When a Sn(Mg) center in CaMgIn [P4/nmm] (1 in 16) is calculated with DFT-PBEsol, the electronic density of states near the Fermi level (within about 0.4 eV) is 0.499 states/eV per atom. When a nanosheet of hafnium molybdate (HfMo₂O₈) [P3̄m1] (1 layer) is calculated with DFT-HSE06, the theoretical electronic band gap is 4.89 eV. When a (100)-oriented surface of CoPt₂Ni [I4/mmm] (9.4 Å film) is calculated with MVS, the workfunction is 4.97 eV. When a nanosheet of HfPt₃Se₈ [C2/m] (1 layer) is calculated with r2SCAN+D3(BJ), the enthalpy of formation is -0.59 eV/atom. When Mg₂FeCu₇In₂ [P2₁] (middle pair) is calculated with PET-OMat-S (machine-learned potential), the defect pairing energy (negative when pairing is favourable) is -0.025 eV. We ran DFT-r2SCAN on a neutral V(Na) center in NaBe₄As₃ [R3̄m] (32-atom cell, from the pure elements) and found that its energy of formation is 1.98 eV. We ran TASK on Cd₅Zn₂Se₂Te₅ [R3m] and found that its theoretical widest band gap in the vicinity of the Fermi level is 1.471 eV and its theoretical occupied-unoccupied gap is 1.471 eV. When chromium monosilicide (CrSi) [P4/nmm] is calculated with DFT-r2SCAN, the enthalpy of formation is -0.14 eV/atom. Experimentally, CrSi (P213) has a formation enthalpy of -53.3 kJ/mol (298 K, Knudsen effusion mass spectrometry). When Rb substituting for Cs (18-fold site) in Cs2PdBi2 [C2/c] (1 in 12) is calculated with r2SCAN+SOC (remark: doubtful: it includes the strain energy of another functional's geometry), the substitution energy E_sub is 0.20 eV. We ran DFT-HSE06 on a (110) film of SrCaPtAu (about 8 Å thick) and found that its theoretical electronic band gap is 0.00 eV. We ran DFT-PBEsol on a P(Te) center in Y₄As₃Te [Pmmm] (1 in 4) and found that its electronic density of states near the Fermi level (within about 0.4 eV) is 0.207 states/eV per atom. We ran DFT-PBEsol on a neutral V(Sr) center (site 2 of 2) in Sr₄AuN₂I [R3̄m] (32-atom cell, from the pure elements) and found that its energy of formation is 4.25 eV. When TiRu₆Si₅ [Cmmm] is calculated with DFT-PBEsol, the V/N is 12.6 Å³/atom. We ran DFT (LDA) on a (101̄0)-oriented surface of Y₂Ni₃Cu [P6₃/mmc] (4.4 Å film) and found that its workfunction is 3.36 eV. We ran DFT-r2SCAN on a Ni(Fe) center in FeCoAs [P6̄2m] (1 in 9) and found that its electronic density of states near the Fermi level (within about 0.4 eV) is 0.658 states/eV per atom, its spin polarisation near the Fermi level is -33.47 %, its total spin magnetic moment of the cell is 21.4 μ_B and its maximum site-projected spin moment is 2.854 μ_B. We ran DFT-r2SCAN on a (010)-oriented surface of VGaO₃ [Cmcm] (12.1 Å film) (remark: not the ground state) and found that its electron affinity χ is 3.45 eV.